substitutional Ru on Al sites at the Σ3 (112)[1$\bar{1}$0] STGB in CsCl-structured RuAl, 1.15 solutes per nm² of boundary
functional: r2SCAN
closest Ru-Ru approach: 2.48 Å
shortest Ru-Al contact: 2.99 Å
q$_{Bader}$(Ru solute): -0.05 e
increase in normal expansion over the pure, solute-free grain boundary: 0.02 Å